Calculations on an O atom (bonded to 2 Ga and 1 Zn; 3.47 Å from the defect) at an O vacancy (charge +2; the missing O was bonded to 2 Ga and 1 Zn; nearest metals Zn at 1.8 Å, Ga at 2.1 Å, Ga at 2.6 Å, Zn at 3.0 Å and Ga at 3.3 Å) in amorphous Ga-Zn oxide (Ga:Zn = 2:1) with r2SCAN meta-GGA (remark: such values missed their lab check; a learned potential made the glass) yield a quadrupole coupling C_Q of ¹⁷O of 4.25 MHz and a field-gradient asymmetry η of 0.54. Calculations on an N atom (bonded to 2 H and C, and to Ru of the surface) of intact adsorbed MeNH2 on 1 ML H(fcc)/Ru(0001) (coverage 0.99 per nm²) with r2SCAN on r2SCAN+rVV10 geometries yield a Bader charge of N (ground state) of -1.15 e, a Bader charge of N (with the core hole, counting its charge) of -1.25 e and an adsorbate's gain of Bader electrons with the core hole (which overstates the charge transfer) of 0.37. With RPBE, we obtain for Hf at the coincidence interface of Mo(110) with bcc Ta(110) (one solute atom per 0.63 nm², matched at 9:8 surface cells, rotated by 19.5°, Ta strained by 1.1% and 1.1%) (remark: the same calculation in r2SCAN missed its lab check; an idealized interface, with no sites tried inside the Ta; an atom of the conductor has entered the other material) a Rice-Wang change in the work of separation per solute atom (negative if embrittling) (solute on the Mo fracture surface) of -0.84 eV. With PBEsol ΔSCF on r2SCAN geometries, we obtain for an O atom (bonded to 2 Si at 1.62 to 1.65 Å with an angle of 127°; 2.8 Å from the defect's centre; 4.3 Å into the amorphous SiO2 from the electrode's outer plane) at N on O's site (1.9 Å into the amorphous SiO2 from the electrode's outer plane) in a stack of amorphous SiO2 sandwiched between TiN(001) electrodes with 1.7 additional O atoms/nm² (remark: atoms' shifts narrowly missed their lab check; one small model of the interface) a core-level O 1s binding-energy shift (relative to the same atom without the defect) of -0.47 eV, an initial-state part of the O 1s shift (relative to the same atom without the defect) of -0.36 eV and a final-state (screening) part of the O 1s shift (relative to the same atom without the defect) of -0.11 eV. With r2SCAN on HSE06 geometries, we obtain for a Rh dopant on a Si site in 4H-SiC (4H polytype, charge 0, spin 1/2, on the hexagonal site of Si, about Cs symmetry, nucleus: Rh with 4 C at 1.98 to 2.06 Å, part of the defect and with the most spin) (remark: transition-metal guests' couplings missed their lab check; the orbital term is left out, and may be large) an isotropic ¹⁰³Rh hyperfine coupling a of 22.9 MHz and an axial ¹⁰³Rh hyperfine coupling b (A∥ = a + 2b) of -21.2 MHz. With r2SCAN meta-GGA, we obtain for an O atom (bonded to 3 In at 2.12 to 2.16 Å) in amorphous InGaZnO_x (In/Ga/Zn molar ratio 2/3/1) (defect-free, quenched sample 8) (remark: such values missed their lab check; a learned potential made the glass) a quadrupole coupling C_Q of ¹⁷O of 5.28 MHz and a field-gradient asymmetry η of 0.55. With HSE06 hybrid DFT, we obtain for a C dopant on a Si site complexed with a Hf dopant on a Si site in β-Si3N4 (space group P6_3/m) (charge -1, spin 1/2, about Cs symmetry, nucleus: N with 3 Si at 1.73 to 1.75 Å, 3.84 Å from the atom with the most spin, mean of 2 alike) a net p spin on the atom (in its PAW sphere) of 0.004 electrons. Calculations on Ti migration by the vacancy mechanism in Au (space group Fm-3m) (on Au's site, paired with a vacancy of Au) with optB86b-vdW on r2SCAN geometries (remark: not checked against measurements; a moment differs between the k-meshes) yield a solute-vacancy binding energy (positive if they attract) of 0.02 eV. Calculations on solute Rh atoms in cubic W (space group Pm-3n) with optB86b-vdW on r2SCAN geometries (remark: the same calculation in r2SCAN missed its lab check on differences between solutes) yield an equilibrium activation energy of diffusion by vacancies, from its most stable site of 6.48 eV. Calculations on the Σ5 (210)[001] symmetric tilt coincidence-site-lattice boundary in CsCl-type NiAl with Cu occupying the Al site (one solute atom per 0.73 nm²) with r2SCAN meta-GGA (remark: not checked against measurements; the host has moments that may be an artifact) yield a Rice-Wang change in the work of separation per solute atom (negative if embrittling) (solute left where the cleavage finds it) of 0.35 eV, a change in the work of separation per area (solute left where the cleavage finds it) of 0.08 J/m² and a free-surface segregation energy from a substitutional site in bulk NiAl (negative if bound) (solute left where the cleavage finds it) of 0.22 eV. Calculations on the gas-phase conversion of TiCl2F2 to TiClF3 via protonolysis by HF with release of HCl with CCSD(T)//ωB97X-D3(BJ) (remark: the same calculation in ωB97M-V missed its lab check on transition metals' reaction enthalpies) yield a reaction enthalpy at 298 K of -21.0 kJ/mol. With RPBE//r2SCAN+rVV10, we obtain for the etch step *OH + *OH → *O + H2O(g) (H2O forming from OH and a neighbouring OH; once the site has reacted with 2 HF) on pristine monoclinic WO3(001) (1.08 nm² cell) (remark: not checked against measurements; a better way to the gas may need less) a desorption energy of the gaseous product of 1.45 eV.